compound, space group, functional, result
Fe₃Co₂Ni₃, "Immm, No. 71", r2SCAN meta-GGA, N_3d(EF) of Fe in states/(eV·Fe atom) 0.47; N_3d(EF) of Co in states/(eV·Co atom) 0.79; N_3d(EF) of Ni in states/(eV·Ni atom) 0.38
ZrZn₂Ga₃, "Cmmm, No. 65", r2SCAN meta-GGA, N_4d(EF) of Zr in states/(eV·Zr atom) 0.61; N_3d(EF) of Zn in states/(eV·Zn atom) 0.010; N_4s(EF) of Ga in states/(eV·Ga atom) 0.032; N_4p(EF) of Ga in states/(eV·Ga atom) 0.17
BaPdGaSn, "R3m, No. 160", r2SCAN meta-GGA, N_5d(EF) of Ba in states/(eV·Ba atom) 0.51; N_4d(EF) of Pd in states/(eV·Pd atom) 0.28; N_4s(EF) of Ga in states/(eV·Ga atom) 0.067; N_4p(EF) of Ga in states/(eV·Ga atom) 0.56; N_5s(EF) of Sn in states/(eV·Sn atom) 0.018; N_5p(EF) of Sn in states/(eV·Sn atom) 0.58
NiMnNp2S5, Cmc21, r2SCAN meta-GGA, N_3d(EF) of Ni in states/(eV·Ni atom) 0.61; N_3d(EF) of Mn in states/(eV·Mn atom) 0.11; N_6d(EF) of Np in states/(eV·Np atom) 0.060; N_5f(EF) of Np in states/(eV·Np atom) 0.55; N_3p(EF) of S in states/(eV·S atom) 0.13
Sc₂Mg₂PtAuZn₂, "P4̄m2, No. 115", r2SCAN meta-GGA, N_3d(EF) of Sc in states/(eV·Sc atom) 1.09; N_5d(EF) of Pt in states/(eV·Pt atom) 0.20; N_5d(EF) of Au in states/(eV·Au atom) 0.079; N_3d(EF) of Zn in states/(eV·Zn atom) 0.012
Cu7Ag, Cmmm, r2SCAN meta-GGA, N_3d(EF) of Cu in states/(eV·Cu atom) 0.10; N_4d(EF) of Ag in states/(eV·Ag atom) 0.057
Au₄InBi₂Sb, "I4/mmm, No. 139", r²SCAN+rVV10, N_5p(EF) of Sb in states/(eV·Sb atom) 0.65
CaZn₄Ge₂, "P2/m, No. 10", r2SCAN meta-GGA, N_3d(EF) of Ca in states/(eV·Ca atom) 0.20; N_3d(EF) of Zn in states/(eV·Zn atom) 0.007; N_4s(EF) of Ge in states/(eV·Ge atom) 0.042; N_4p(EF) of Ge in states/(eV·Ge atom) 0.25
Ba₄MgAg₃, "Pmm2, No. 25", r2SCAN meta-GGA, N_5d(EF) of Ba in states/(eV·Ba atom) 0.97; N_4d(EF) of Ag in states/(eV·Ag atom) 0.025
cubic Laves phase LuAl₂, -, r2SCAN meta-GGA, N_5d(EF) of Lu in states/(eV·Lu atom) 0.95; N_4f(EF) of Lu in states/(eV·Lu atom) 0.003; N_3p(EF) of Al in states/(eV·Al atom) 0.28
Ba₅La₃Se₈, "R3̄m, No. 166", r²SCAN+rVV10, N_5d(EF) of Ba in states/(eV·Ba atom) 0.50; N_5d(EF) of La in states/(eV·La atom) 0.89; N_4f(EF) of La in states/(eV·La atom) 0.15; N_4p(EF) of Se in states/(eV·Se atom) 0.045
ZrTi₂Au₆, "C2/m, No. 12", r2SCAN meta-GGA, N_4d(EF) of Zr in states/(eV·Zr atom) 1.07; N_3d(EF) of Ti in states/(eV·Ti atom) 1.42; N_5d(EF) of Au in states/(eV·Au atom) 0.086
ScHfRhPd, "F4̄3m, No. 216", r2SCAN meta-GGA, N_3d(EF) of Sc in states/(eV·Sc atom) 0.61; N_5d(EF) of Hf in states/(eV·Hf atom) 0.90; N_4d(EF) of Rh in states/(eV·Rh atom) 0.50; N_4d(EF) of Pd in states/(eV·Pd atom) 0.28
Gd₂CoSn₄, "Amm2, No. 38", r2SCAN meta-GGA, N_5d(EF) of Gd in states/(eV·Gd atom) 0.49; N_4f(EF) of Gd in states/(eV·Gd atom) 0.051; N_3d(EF) of Co in states/(eV·Co atom) 0.92; N_5s(EF) of Sn in states/(eV·Sn atom) 0.042; N_5p(EF) of Sn in states/(eV·Sn atom) 0.22
MnAuTe₂, "R3̄m, No. 166", r²SCAN+rVV10, N_3d(EF) of Mn in states/(eV·Mn atom) 0.16; N_5d(EF) of Au in states/(eV·Au atom) 0.046; N_5s(EF) of Te in states/(eV·Te atom) 0.011; N_5p(EF) of Te in states/(eV·Te atom) 0.34
La9In2Al, P4/mmm, r2SCAN meta-GGA, N_5d(EF) of La in states/(eV·La atom) 1.27; N_4f(EF) of La in states/(eV·La atom) 0.13; N_5s(EF) of In in states/(eV·In atom) 0.009; N_5p(EF) of In in states/(eV·In atom) 0.65; N_3p(EF) of Al in states/(eV·Al atom) 0.68